Ge–Ge bond oxidation in Ge(GeH₃)(OH)₂-GeH₃ (a germanium cluster model) by Cl₂ in aqueous solution, etchant conc. 1 M, single-step oxidation, 3 added explicit H₂O / ωB97M-V/SMD//B3LYP-D4 (remark: this method missed its lab check) / Gibbs free energy of association of the separated reactants into the reactant complex at 25 °C: 17.5 kJ mol⁻¹ / Gibbs energy of the transition state relative to the separated reactants (2 Ge-Cl bonds form, Ge-Ge breaks and Cl-Cl breaks, 25 °C): 86.0 kJ/mol / ΔG of the product complex vs. separated reactants (25 °C): -292.5 kJ mol⁻¹
H-covered Ir(100) at a coverage of 3.4 H atoms/nm², starting from the clean surface, reaction H(g) → H(surface), 1.18 nm² surface cell / RPBE//r2SCAN+rVV10 (remark: r2SCAN+rVV10 missed its lab check) / coverage-averaged reaction energy, 0 → this coverage: -2.81 eV
reaction Ru(CH2CHCHCH2)(CO)3(g) + 11/2 O2(g) → Ru(s) + 7 CO2(g) + 3 H2(g) / rev-vdW-DF2 (remark: this method missed its lab check, putting depositions too far uphill) / ΔE_elec of reaction: -23.05 eV / ΔrG at 200 °C, pi = 1 bar for every gas: -25.06 eV / ΔrG at 300 °C, pi = 1 bar for every gas: -25.40 eV / ΔrG at 400 °C, pi = 1 bar for every gas: -25.76 eV
monoclinic hafnium(IV) oxide, V_Hf–Si_Hf, defect charge -4, C1 point symmetry / PBEsol at r2SCAN's lattice / mean Si–O distance (defect Si to 2 O neighbours): 1.588 angstrom
the reaction Ru(C6H6)* → Ru(cyclo[CCHCHCHCHCH])* + H* on Al-terminated RuAl(100) / harmonic transition-state theory on RPBE//rev-vdW-DF2 / log10 of the forward rate constant in s⁻¹ at 200 °C: -10.4 / log10 of the forward rate constant in s⁻¹ at 300 °C: -6.4 / log10 of the forward rate constant in s⁻¹ at 400 °C: -3.5 / log10 of the site-normalized backward rate constant in s⁻¹ at unit coverages, 300 °C: 2.7
bare TiN(100) surface, reaction SiMe3(NEt2) → C7H18NSi* + H* (by C-H scission, on the surface's metal atoms; SiMe3(NEt2) = (diethylamino)trimethylsilane), 1.16 nm² supercell / r2SCAN+rVV10 / C–H separation at the saddle point for the bond that breaks: 1.67 angstrom / TS imaginary frequency (lower bound): 933 1/cm / zero-point vibrational energy (ZPVE) correction to the transition-state energy vs separated reactants: -0.16 eV
gas-phase reaction Sc(OiPr)3 → Sc(OH)(OiPr)2 + propene / r2SCAN-D4//PBE0-D3(BJ) (remark: not checked against measurements) / one-step enthalpic barrier at 298 K: 253.5 kJ mol⁻¹
a-InGaZnO₄ at a low density of 5.53 g/cm³, O atom (bonded to 2 In and 1 Zn; to 3 In and 1 Zn without the defect; 3.77 Å from the defect) at an O vacancy (charge 0; the missing O was bonded to 2 In and 1 Ga; nearest metals In at 1.9 Å, In at 2.0 Å, Ga at 2.9 Å, Zn at 3.9 Å and Zn at 4.0 Å) / r²SCAN (remark: not checked against measurements; a learned potential made the glass; with the core hole its sign may differ) / initial-state oxygen 1s core-electron binding energy minus its mean value in the film without defects: -0.43 eV / change in the atom's initial-state O 1s binding energy on introducing the defect: -0.16 eV
reaction CHC* + O* → C2* + OH* on the Rh(211) surface / harmonic transition-state theory on RPBE//rev-vdW-DF2 / log10 of the forward rate constant in site⁻¹ s⁻¹ at 200 °C and unit coverages: -8.6 / log10 of the forward rate constant in site⁻¹ s⁻¹ at 300 °C and unit coverages: -4.8 / log10 of the forward rate constant in site⁻¹ s⁻¹ at 400 °C and unit coverages: -2.1 / log10 of the site-normalized backward rate constant in s⁻¹ at unit coverages, 300 °C: -2.2
Pca2₁ Hf₀.₅Zr₀.₅O₂ with 6.25% Gd on cation sites, compensated by vacancies on 1.56% of O sites, Hf₁₅Zr₁₅Gd₂O₆₃ SQS supercell, one configuration, matched to the polar phase's (111) plane at 0% biaxial strain, own lowest-energy orientation / r2SCAN+rVV10 / mean Bader net atomic charge on gadolinium: 2.20 e / mean Bader net atomic charge on hafnium: 2.73 e / mean Bader net atomic charge on zirconium: 2.69 e / mean Bader net atomic charge on oxygen: -1.36 e
CF3I adsorbed on α-cristobalite SiO2(101) with 4.9 single silanols per nm², coverage 0.61 per nm², intact / r2SCAN+rVV10 / smallest interatomic distance between non-bonded adsorbate I and surface H atoms: 3.00 angstrom / largest Δd(I-C) on adsorption: 0.009 angstrom / largest Δd(C-F) on adsorption: -0.001 angstrom
O vacancy in the vicinity of the a-InGaZnO₄/a-Al₂O₃ interface, 0.4 Å into the amorphous Al2O3 from interface 2, total charge +2, reaction: H in the O vacancy + H on a nearby anion → the vacancy + H2 / HSE06 + transition-state theory with a kT/h prefactor (remark: one path at one site in one model; not checked against measurements) / lg(kf/s⁻¹), ZPE-corrected, at 125 °C: -6.0 / lg(kf/s⁻¹), ZPE-corrected, at 400 °C: 2.0
copper (Cu) (Fm3̄m, no. 225), Bi_Cu at the (111) intrinsic stacking fault / r²SCAN (remark: not checked against measurements) / ΔE_seg (site adjacent to the fault plane, nearest position, negative = segregation favored): -0.131 eV
isolated neutral Zn–Rh diatomic system, lowest-energy electronic solution found, classical scattering integral over the repulsive part of the pair potential, Rh impact on Zn at rest, energy as E_lab / scalar-relativistic r2SCAN (remark: not checked against measurements) / −(1/N)(dE/dx)_n at E = 257 eV: 507 eV Å² / −(1/N)(dE/dx)_n at E = 772 eV: 959 eV Å² / −(1/N)(dE/dx)_n at E = 2574 eV: 1750 eV Å² / −(1/N)(dE/dx)_n at E = 7722 eV: 2880 eV Å²
the asymmetric 59° grain boundary (-3 1 7)/(0 0 -1) in MnP-type NiSi / r²SCAN (remark: not checked against measurements; a lower structure may exist) / specific grain boundary energy: 1.2 J/m²
pristine tungsten (110) substrate, surface W atom (bonded to 10 W, and to 2 Si of the adsorbate; level with the adsorbate-free surface's top heavy atom) beside reacted Si2Cl6 (split into ClSi (on W), Cl2Si (on W) and 3 × Cl (on W)), adsorption density 0.88 nm⁻² / r2SCAN on r2SCAN+rVV10 geometries (remark: other products may be lower) / Bader atomic charge q(W) in the electronic ground state: -0.03 e / Q_Bader of W (final state, incl. core-hole charge): -0.75 e